Simulation summary

[r2SCAN+rVV10] monolayer of ZrS2 atop a polar Al2Se3 monolayer isostructural with α-In2Se3, 1×1 on 1×1 cells, the polar layer strained to fit (remark: not checked against measurements): biaxial strain of the α-In2Se3-type Al2Se3 layer = -1.9 %, magnitude of the electrostatic potential step across a lone α-In2Se3-type Al2Se3 layer on this lattice = 2.004 V, biaxial strain ε applied to the ZrS2 layer = 0.00 %